| formula | symmetry | system | theory | E_f [eV per atom] | experiment |
|---|---|---|---|---|---|
| CsTh₆Al₇Si₁₁ | No. 187 | - | r2SCAN meta-GGA | -0.46 | - |
| HfNiSb | No. 194 | without spin polarization | r2SCAN meta-GGA | -0.56 | - |
| Sc₆Ru₆Ga₁₇ | No. 225 | - | r2SCAN meta-GGA | -0.59 | - |
| PtTi₄Te₈ | No. 156 | - | r2SCAN meta-GGA | -0.72 | - |
| Y₃Co₈Ge | No. 194 | - | r2SCAN meta-GGA | -0.15 | - |
| Ca₆Cd₂As₂S₅ | No. 166 | - | r2SCAN meta-GGA | -1.85 | - |
| Zr₃CoSi₃ | No. 63 | - | r2SCAN meta-GGA | -0.91 | - |
| Ag₃VSe₄ | No. 215 | - | r2SCAN meta-GGA | -0.39 | - |
| LiNb₆Sb₄Te₁₀ | No. 217 | - | r2SCAN meta-GGA | -0.43 | - |
| NH4SmI4 | P2/c | - | r2SCAN meta-GGA | -0.93 | - |
| aluminium fluoride | No. 2 | - | r2SCAN meta-GGA | -3.85 | AlF3 (R-3c): formation enthalpy = -1505 kJ/mol (298 K) |
| Sc₂MoAl₃ | No. 166 | - | r2SCAN meta-GGA | -0.46 | - |
| KNaBiCu₄O₈ | No. 7 | - | r2SCAN meta-GGA | -1.00 | - |
| Ac2Ir2O7 | Fd-3m | - | r2SCAN meta-GGA | -2.12 | - |
| BaSc₂TeSe₃ | No. 63 | - | r2SCAN meta-GGA | -1.99 | - |
| CuVO₄ | No. 2 | - | r2SCAN+U | -1.55 | - |
| Tm2GeO5 | P21/c | - | HSE06 hybrid DFT | -3.08 | - |
| Sc₄CO₃ | No. 139 | - | r2SCAN meta-GGA | -2.72 | - |
| PbTiI₆ | No. 164 | - | r2SCAN+rVV10 | -0.79 | - |
| Ba₂Pt | No. 164 | - | r2SCAN meta-GGA | -0.72 | - |
| germania | No. 62 | - | r2SCAN meta-GGA | -1.74 | GeO2 (phase not stated): formation enthalpy = -538 kJ/mol (298 K) |
| ScMg₅ | No. 164 | - | r2SCAN meta-GGA | -0.01 | - |
| RbVN2 | Cmce | - | r2SCAN+rVV10 | -0.96 | - |
| SrLaO(OH)Se | No. 166 | - | optB86b-vdW | -2.48 | - |